Calculated properties

Within r²SCAN with HSE06 band edges, magnesium incorporated on the gallium sublattice in cubic potassium lithium gallium fluoride (K₂LiGaF₆) (Fm3̄m) (remark: further charges may be stable) is found to have a unpaired electrons (charge 0) of 1 and a unpaired electrons (charge -1) of 0.00.
Interstitial magnesium in norsethite BaMg(CO₃)₂ (R3̄c) was studied in r²SCAN with HSE06 band edges (remark: further charges may be stable), where its unpaired electrons (charge +2) equals 0.00, its unpaired electrons (charge +1) equals 1 and its unpaired electrons (charge 0) equals 0.00.
Interstitial S in MgZn3S4 (P-43m) was studied in r²SCAN with HSE06 band edges, where its unpaired electrons (charge +2) equals 0.00, its unpaired electrons (charge +1) equals 1, its unpaired electrons (charge 0) equals 0.00, its unpaired electrons (charge -1) equals 1 and its unpaired electrons (charge -2) equals 0.00.
Within r²SCAN with HSE06 band edges, an oxygen vacancy defect in triclinic SrY₂Si₃O₁₀ (P1̄) (site multiplicity 2, Wyckoff letter i, coordinates 0.03, 0.71, 0.04) is found to have a unpaired electrons (charge +2) of 0.00, a unpaired electrons (charge 0) of 0.00, a unpaired electrons (charge -1) of 1 and a unpaired electrons (charge -2) of 0.00.
A lithium-on-niobium antisite defect in triclinic lithium niobium oxide (Li₈Nb₂O₉) (P1̄) (site multiplicity 2, Wyckoff letter i, coordinates 0.14, 0.12, 0.86) was studied in r²SCAN with HSE06 band edges (remark: further charges may be stable), where its unpaired electrons (charge +1) equals 1, its unpaired electrons (charge 0) equals 0.00, its unpaired electrons (charge -1) equals 1, its unpaired electrons (charge -3) equals 1 and its unpaired electrons (charge -4) equals 0.00.
Titanium incorporated on the gallium sublattice in gallium nitride (GaN) was studied in r²SCAN with HSE06 band edges (remark: further charges may be stable), where its unpaired electrons (charge +1) equals 0.00 and its unpaired electrons (charge 0) equals 1.
S on As's site in RhAs2 (P21/c) (site 4e at 0.16 0.13 0.82) was studied in r²SCAN with HSE06 band edges (remark: further charges may be stable), where its unpaired electrons (charge +1) equals 0.00 and its unpaired electrons (charge 0) equals 1.
Within r²SCAN with HSE06 band edges, Se vacancy in Cu3GaAl2Se6 (C2) (site 4c at 0.08 0.12 0.17) is found to have a unpaired electrons (charge +2) of 0.00, a unpaired electrons (charge 0) of 0.00, a unpaired electrons (charge -1) of 1 and a unpaired electrons (charge -2) of 0.00.
Within r²SCAN with HSE06 band edges, Sb on Sn's site in MgSnP2 (I-42d) is found to have a unpaired electrons (charge +1) of 0.00, a unpaired electrons (charge 0) of 1 and a unpaired electrons (charge -1) of 0.00.
A sulfur vacancy defect in tetragonal Cu₂AlBS₄ (I4̄) was studied in r²SCAN with HSE06 band edges, where its unpaired electrons (charge +2) equals 0.00, its unpaired electrons (charge 0) equals 0.00, its unpaired electrons (charge -1) equals 1 and its unpaired electrons (charge -2) equals 0.00.
Within r²SCAN with HSE06 band edges, a selenium vacancy defect in tetragonal copper zinc aluminum selenide (CuZn₂AlSe₄) (I4̄2m) is found to have a unpaired electrons (charge +2) of 0.00, a unpaired electrons (charge 0) of 0.00, a unpaired electrons (charge -1) of 1 and a unpaired electrons (charge -2) of 0.00.
A nitrogen-on-gallium antisite defect in cubic ordered Ga₀.₂₅Al₀.₇₅N (P4̄3m) was studied in r²SCAN with HSE06 band edges, where its unpaired electrons (charge +2) equals 0.00, its unpaired electrons (charge +1) equals 1, its unpaired electrons (charge 0) equals 0.00, its unpaired electrons (charge -1) equals 1 and its unpaired electrons (charge -2) equals 0.00.
Within r²SCAN with HSE06 band edges, a silicon vacancy defect in tetragonal MgBeSi₂P₄ (I4̄) (2d position, fractional coordinates 0, 0.5, 0.75) is found to have a unpaired electrons (charge +2) of 0.00, a unpaired electrons (charge +1) of 1 and a unpaired electrons (charge 0) of 0.00.
Mg on Lu's site in Lu3B5O12 (Pmna) (site 8i at 0.14 0.0 0.31) was studied in r²SCAN with HSE06 band edges (remark: further charges may be stable), where its unpaired electrons (charge 0) equals 1 and its unpaired electrons (charge -1) equals 0.00.
Within r²SCAN with HSE06 band edges, carbon incorporated on the oxygen sublattice in tetragonal barium gold oxide (BaAu₂O₄) (I4₁/a) (remark: further charges may be stable) is found to have a unpaired electrons (charge 0) of 0.00, a unpaired electrons (charge -1) of 1 and a unpaired electrons (charge -2) of 0.00.
An aluminum-on-antimony antisite defect in orthorhombic strontium aluminum antimonide (Sr₃AlSb₃) (Cmce) (on the 8f position with (x, y, z) = (0, 0.21, 0.39)) was studied in r²SCAN+rVV10 with HSE06 band edges, where its unpaired electrons (charge +1) equals 1, its unpaired electrons (charge 0) equals 0.00 and its unpaired electrons (charge -1) equals 1.